Computed values

We ran SevenNet-l3i5 (machine-learned potential) on TiCo2As2 (P-3m1) and found that its C44 is 41.79 GPa, its maximum zone-centre phonon frequency ω_max of the modelled cell is 279.5 1/cm, its isotropic Poisson ratio (VRH) is 0.386, its speed of sound (longitudinal, polycrystalline) is 4.724 km s⁻¹, its transverse sound velocity vt of the polycrystalline aggregate is 2.035 km s⁻¹ and its Debye temperature from elastic wave velocities is 279.1 K.
We ran MACE-MPA-0 (machine-learned potential) on NbRuCo (P63/mmc) and found that its C44 is 95.53 GPa, its maximum zone-centre phonon frequency ω_max of the modelled cell is 224.9 1/cm, its isotropic Poisson ratio (VRH) is 0.312, its speed of sound (longitudinal, polycrystalline) is 6.455 km s⁻¹, its transverse sound velocity vt of the polycrystalline aggregate is 3.372 km s⁻¹ and its Debye temperature from elastic wave velocities is 465.1 K.